Simulation summary

1. ilmenite-type zinc metasilicate, indium-on-zinc substitution, sublattice concentration 1/8: r2SCAN meta-GGA (remark: doubtful) net spin moment of the cell 0.481 μB, largest spin moment on one atom 0.091 μB
2. Pt7Cu (Fm-3m), Fe substituting for Pt (next to 12 Pt), 1 in 28: r2SCAN meta-GGA (remark: doubtful) net spin moment of the cell 4.84 μB
3. stannite copper cadmium tin sulfide (I-42m), palladium-on-copper substitution, sublattice concentration 1/8: r²SCAN+rVV10 (remark: doubtful) net spin moment of the cell 0.407 μB, largest spin moment on one atom 0.178 μB
4. TbC3O6H3 (R3m), neutral missing hydrogen atom, 26-atom supercell: r2SCAN meta-GGA net spin moment of the cell 13 μB, largest spin moment on one atom 5.846 μB
5. Fr2MnCl4 (I4/mmm), sulfur-on-chlorine substitution (next to 1 Mn), sublattice concentration 1/16: r2SCAN meta-GGA net spin moment of the cell 1 μB, largest spin moment on one atom 4.527 μB
6. ordered CdS0.8Se0.2 (Cm), neutral missing cadmium atom (site 5 of 5), 30-atom supercell: r2SCAN meta-GGA (remark: doubtful: the moment doesn't fit the electron count, so bands are partly filled on this k-mesh) net spin moment of the cell 0.986 μB, largest spin moment on one atom 0.136 μB
7. Sc2CdSnO6 (R3), titanium-on-scandium substitution (site 2 of 2), sublattice concentration 1/8: DFT (PBEsol) (remark: doubtful) net spin moment of the cell 0.481 μB, largest spin moment on one atom 0.268 μB
8. β-mercury sulfide (F-43m), vanadium-on-mercury substitution, sublattice concentration 1/27: HSE06 hybrid DFT net spin moment of the cell 3 μB, largest spin moment on one atom 1.816 μB
9. Rb2NaAsF6 (Fm-3m), neutral missing arsenic atom, 40-atom supercell: r2SCAN meta-GGA net spin moment of the cell 1 μB, largest spin moment on one atom 0.296 μB
10. MgCu2F8 (I422), zinc-on-copper substitution, sublattice concentration 1/8: DFT (PBEsol) net spin moment of the cell 1 μB, largest spin moment on one atom 0.230 μB
11. silicon disulfide, gallium-on-silicon substitution in a sheet, 11.1% Ga substitution: r²SCAN+rVV10 (remark: doubtful) net spin moment of the cell 0.500 μB, largest spin moment on one atom 0.039 μB
12. In2SSe2, arsenic-on-selenium substitution (site 1 of 2) in a sheet, sublattice concentration 1/8: PBEsol+SOC net spin moment of the cell 0.994 μB, largest spin moment on one atom 0.365 μB, largest orbital moment on one atom, in size 0.003 μB
13. ilmenite-type CuVO3 (R-3), antimony-on-copper substitution, sublattice concentration 1/8: AM05 net spin moment of the cell 2 μB, largest spin moment on one atom 0.833 μB
14. RuAl2 (I4/mmm), zirconium-on-ruthenium substitution, sublattice concentration 1/9: PBEsol+SOC (remark: doubtful: the moment doesn't fit the electron count, so bands are partly filled on this k-mesh) net spin moment of the cell 0.740 μB, largest spin moment on one atom 0.250 μB, largest orbital moment on one atom, in size 0.008 μB
15. Cd2MnHgTe4 (Pmm2), Fe substituting for Mn, 1 in 4: r2SCAN meta-GGA net spin moment of the cell 1 μB, largest spin moment on one atom 4.497 μB
16. Na3Mn2SbO6 (C2/m), neutral Sb vacancy, 48-atom cell: DFT (PBEsol) net spin moment of the cell 1 μB, largest spin moment on one atom 4.243 μB